Q: What does HSE give for tetragonal AgAlSnS4 in No. 82 (temperature: 300)?
A: The κ_ph at 300 K along the most thermally conductive direction, from the BTE at the HSE06 level is 2.47 W/(m·K), the average lattice thermal conductivity without isotope scattering at 300 K from the Boltzmann transport equation using HSE06 is 2.48 W/(m·K), the HSE06-BTE ratio of four-phonon to total scattering for heat-conducting modes at T = 300 K is 18.0 %, the phonon mean free path at which the normalized cumulative κ_L reaches 0.5 (BTE with HSE06, T = 300 K) is 71.1 nm, the lattice thermal conductivity along the a axis at 300 K from the Boltzmann transport equation with HSE06 is 2.47 W/(m·K) and the lattice contribution to the thermal conductivity along b at 300 K (Boltzmann transport, HSE06 hybrid functional) is 2.47 W/(m·K).